First-principles data

We ran HSEsol on LiMg$_2$Al$_2$PTe$_4$ [P2$_1$, No. 4] and found that its ΔH$_f$ is -0.84 eV atom⁻¹.
We ran DFT (r2SCAN) on CoRuTe4 [P21/c] (no spin) and found that its ΔH$_f$ is -0.21 eV atom⁻¹.